First-principles data

- CuGaOS (P3m1): PBEsol (remark: doubtful) mean Fermi velocity ⟨v$_F$⟩ 3.634 10⁵ m/s
- inverse Heusler Mn$_2$RuSi (F-43m): r²SCAN mean Fermi velocity ⟨v$_F$⟩ 3.307 10⁵ m/s, largest on-site spin moment 3.722 μB
- SiGe (P2/c): PBE (remark: doubtful) mean Fermi velocity ⟨v$_F$⟩ 10.72 10⁵ m/s
- LiGa (Fd-3m): PBE mean Fermi velocity ⟨v$_F$⟩ 6.148 10⁵ m/s
- NiCu (C2/m), -1.2% [010] uniaxial strain: LDA mean Fermi velocity ⟨v$_F$⟩ 2.439 10⁵ m/s, E(ε) − E(0) 1.218 meV/atom, applied uniaxial stress (σ > 0 for tension) -2.978 GPa
- RhAl3 (P4/mmm): PBEsol (remark: doubtful) mean Fermi velocity ⟨v$_F$⟩ 7.216 10⁵ m/s
- HgTi$_3$ (Pm-3m): PBE (remark: doubtful) mean Fermi velocity ⟨v$_F$⟩ 2.389 10⁵ m/s
- CsCl-type SnSb (Pm-3m): r²SCAN (remark: doubtful) mean Fermi velocity ⟨v$_F$⟩ 12.34 10⁵ m/s